Simulation summary

| Crystal | Case | Method | Remark | Result |
|---|---|---|---|---|
| surface dissociation step CH₃N* + * → CH₂N* + H* on Al/Rh-terminated RhAl(110) | - | optB88-vdW//rev-vdW-DF2 | the same calculation in rev-vdW-DF2 missed its lab check | E_TS − E_IS, with the adsorbed reactant as initial state 0.98 eV |
| CH₃NC(CH₃)(O)NCH₃_ads → Me-amd_ads + O_ads on the (101̄5) face of Ru | Me-amd: N,N'-dimethylacetamidinate | optB88-vdW//rev-vdW-DF2 | the same calculation in rev-vdW-DF2 missed its lab check | E_TS − E_IS, with the adsorbed reactant as initial state 0.45 eV |
| scission of surface-bound Ti(NH)Br into surface-bound TiBr and NH on the N/Ti termination of TiN(100) | - | RPBE//rev-vdW-DF2 | the saddle has no imaginary mode on a rigid slab | E_TS − E_IS, with the adsorbed reactant as initial state 2.46 eV |
| reaction Mo(Cp)* → Mo* + (Cp)* on Mo(321) | - | rev-vdW-DF2 | this method missed its lab check | E_TS − E_IS, with the adsorbed reactant as initial state 0.37 eV |
| H elimination from the CH₃CH(CH₂)CH₃ ligand of Ti(CH₃CH(CH₂)CH₃)Br₃* to give Ti(CH₃C(CH₂)CH₃)Br₃* and H* on Al-terminated Al₃Ti(110) | - | RPBE//rev-vdW-DF2 | further bonds break past the saddle | E_TS − E_IS, with the adsorbed reactant as initial state 0.76 eV |
| dissociation of adsorbed SiH₃SiH into adsorbed SiH₃ and SiH on the Si-terminated C54 TiSi₂(111) surface | - | r2SCAN+rVV10//rev-vdW-DF2 | the same calculation in rev-vdW-DF2 missed its lab check; the saddle has no imaginary mode on a rigid slab | E_TS − E_IS, with the adsorbed reactant as initial state 0.28 eV |
| reaction SiH2Cl2* → SiHCl2* + H* on Ni/Si-terminated NiSi(111) precovered with 1.9 acac per nm² | 1.54 nm² cell, acac: acetylacetonate | rev-vdW-DF2 | this method missed its lab check on clean surfaces' barriers | E_TS − E_IS, with the adsorbed reactant as initial state 0.02 eV; reverse E_a relative to isolated adsorbed products 1.01 eV; TS energy vs. gas-phase reactant -0.50 eV |
| reaction star-C4* → CCC* + C* on Al/Ni-terminated NiAl(110) | star-C4: three bare carbon atoms around a fourth | optB88-vdW//rev-vdW-DF2 | the same calculation in rev-vdW-DF2 missed its lab check | E_TS − E_IS, with the adsorbed reactant as initial state 0.73 eV |
| dissociation of SiH₃N(C(CH₃)(NCH(CH₃)₂))(CH(CH₃)₂)* into iPr-amd* and SiH₃* on Ni-terminated δ-Ni₂Si(100) (b < a < c setting) | iPr-amd: N,N'-diisopropylacetamidinate | r2SCAN+rVV10//rev-vdW-DF2 | the same calculation in rev-vdW-DF2 missed its lab check; it probably has a faster way to split | E_TS − E_IS, with the adsorbed reactant as initial state 0.94 eV; TS energy vs. gas-phase reactant -2.25 eV |
| reaction Co(Me-amd)2* → Co(CH3NC(CH2)NCH3)(Me-amd)* + H* on Si-terminated CoSi2(111) | Me-amd: N,N'-dimethylacetamidinate | RPBE//rev-vdW-DF2 | - | E_TS − E_IS, with the adsorbed reactant as initial state 1.05 eV; TS energy vs. gas-phase reactant -0.73 eV |
| elementary step BHF* + * → BH* + F* on Rh(211) | - | rev-vdW-DF2 | this method missed its lab check; a lower path, on which other bonds change too, may exist | E_TS − E_IS, with the adsorbed reactant as initial state 0.88 eV |
| the reaction Mo(HF)(NH)F* → Mo(NH)F* + HF* on Mo/N-terminated β-Mo2N(001) | - | optB88-vdW//rev-vdW-DF2 | the same calculation in rev-vdW-DF2 missed its lab check | E_TS − E_IS, with the adsorbed reactant as initial state 0.22 eV |
| splitting of surface-bound CHCHCHCHC into surface-bound CHCHCHC and CH on the Si-terminated (210) face of TiSi (b shortest, a longest) | - | rev-vdW-DF2 | this method missed its lab check; the barrier may be too low, as DFT didn't follow the whole path | E_TS − E_IS, with the adsorbed reactant as initial state 1.21 eV |
| dissociation of adsorbed Ir(cyclo[C(CHCH₃)CHCHCHCH])(CO)₂ into Ir(CO)₂* and cyclo[C(CHCH₃)CHCHCHCH]* on Ir(111) | - | r2SCAN+rVV10//rev-vdW-DF2 | the same calculation in rev-vdW-DF2 missed its lab check | E_TS − E_IS, with the adsorbed reactant as initial state 0.68 eV |
| dissociation of adsorbed cyclo[CH(SiI)CHCHCHCH] into cyclo[CH(Si)CHCHCHCH]* and I* on Co/Si-terminated CoSi(100) | - | rev-vdW-DF2 | this method missed its lab check | E_TS − E_IS, with the adsorbed reactant as initial state 0.82 eV |
| elementary step cyclo[CH(SiCl₂)CHCHCHCH]* → cyclo[CH(SiCl)CHCHCHCH]* + Cl* over Si-terminated MoSi₂(112) (tetragonal phase) | - | optB88-vdW//rev-vdW-DF2 | the same calculation in rev-vdW-DF2 missed its lab check; the surface itself rearranges | E_TS − E_IS, with the adsorbed reactant as initial state 0.78 eV |